Computed values

Calculations on ordered In$_{0.25}$Ga$_{0.25}$Al$_{0.5}$N [I$\bar{4}$] (+2.4% strain along [100], no Poisson relaxation) with LDA yield a theoretical bandgap of 2.08 eV. Calculations on ordered SrZr$_{0.5}$Ti$_{0.5}$O$_{3}$ [I4/m] (+0.5% [001] uniaxial strain) with PBEsol yield an ε$_{∞}$ (isotropic average) of 5.376, a long-wavelength index of refraction (isotropic average) of 2.318 and a double refraction (n$_{e}$ − n$_{o}$) of 0.016. With GFN1-xTB (tight binding), we obtain for Ga3BP4 [R3m] a lowest optical phonon frequency at Γ (imaginary shown as negative) of 59.64 1/cm. Calculations on Al$_{6}$Au$_{4}$Rb [P$\bar{6}$m2] (in the RbAu$_{4}$In$_{6}$ lattice) with PBEsol+D3 yield a density of states N(E) averaged over approximately E$_{F}$ ± 0.4 eV of 0.351 states/eV per atom. With PBEsol, we obtain for GeSi$_{2}$N$_{4}$ [P2$_{1}$/m] (-3% (001) biaxial strain) a V/N of 10.8 Å³/atom. Calculations on a sheet of ordered SnSe$_{0.5}$Te$_{0.5}$ (isotropic in-plane strain of +3%) with GLLB-SC yield a harmonic average of the effective mass of holes over crystal directions of 0.141 m_e. Calculations on FeMgSe$_{2}$ [Cm] with PBE yield a largest on-site spin moment of 3.379 μB. With PET-OMAD-S (machine-learned potential), we obtain for In$_{4}$Cu$_{3}$Au [P2/m] a G$_{Hill}$ of 13.25 GPa and an isotropic Young's modulus in the Voigt–Reuss–Hill (VRH) scheme of 37.69 GPa.